[r2SCAN-D4//ωB97X-D3(BJ)] the gas-phase dissociative electron attachment e⁻ + RhBr(CO)3 → Rh(CO)3⁻ + Br (remark: not checked against measurements): thermochemical onset at 0 K = 0.69 eV
[PBEsol ΔSCF on r2SCAN+rVV10 geometries] Ru(0001) surface with a 1/4 ML p(2×2) oxygen adlayer in hcp hollow sites, C atom (bonded to H, C and S, and to O of the surface) of intact adsorbed thiophene, θ = 0.99 nm⁻² (remark: not checked against measurements; partly dissociated, with a bond stretched by over 18%; a bond of the surface opens): core-level C 1s binding-energy shift (relative to C bonded to H, C and S in gaseous thiophene, after adding the adsorbate-free surface's work function) = 0.18 eV
[r²SCAN] amorphous In-Ga-Zn oxide (In:Ga:Zn = 4:1:1), O atom (bonded to 2 In and 1 Ga; to 3 In and 1 Ga without the defect; 2.30 Å from the defect) at interstitial H (charge -1; as H on metal; nearest metals In at 1.8 Å, In at 2.0 Å, In at 2.9 Å, In at 3.0 Å and Ga at 3.0 Å) (remark: such values missed their lab check; a learned potential made the glass; usually not the lowest form at this charge): ¹⁷O quadrupole coupling constant (C_Q) = 5.68 MHz, EFG tensor asymmetry = 0.31
[r2SCAN+rVV10] hydrogen-passivated silicon (001) 2×1 surface at +1.5% strain parallel to the surface, reaction PH3(g) + H* → PH2* + H2(g) (exchange with a surface group; the two bonds swap partners) at a surface Si atom, slab model with a 2.44 nm² lateral cell: transition-state interatomic distance of the P–Si bond made in the reaction = 2.35 Å, d(H–H) at the TS (bond formed) = 1.27 Å, transition-state interatomic distance of the P–H bond broken in the reaction = 1.54 Å, transition-state interatomic distance of the Si–H bond broken in the reaction = 1.80 Å, lower bound on the magnitude of the imaginary frequency at the transition state = 1376 cm-1